Simulation summary

With r²SCAN ΔSCF on r²SCAN+rVV10 geometries, we obtain for an O atom (bonded to C, and to Hf of the surface) of intact adsorbed CO2 on (001) facet of monoclinic-phase HfO$_2$, fluorinated to 7.6 bridging F per nm² (coverage 0.95 × 10¹⁴ cm⁻²) (remark: not checked against measurements; one of several forms of this termination; the surface is metastable, as it has a lower form) a core-level O 1s binding-energy shift (relative to O bonded to C in gaseous CO2) of -0.32 eV, an initial-state part of the O 1s shift (relative to O bonded to C in gaseous CO2) of 1.33 eV and a final-state (screening) part of the O 1s shift (relative to O bonded to C in gaseous CO2) of -1.65 eV.
Calculations on an O atom (neighbours In at 2.09 Å (which has 4 O), In at 2.17 Å (6 O), In at 2.19 Å (5 O), In at 2.27 Å (6 O)) in amorphous mixed oxide of indium, gallium and zinc in the atomic proportions 4:1:1 (defect-free, melt-quenched sample 7) with HSE06 ΔSCF on r²SCAN geometries (remark: not checked against measurements; a learned potential made the glass) yield a core-level O 1s binding-energy shift (relative to its element's mean in the defect-free film) of 0.44 eV.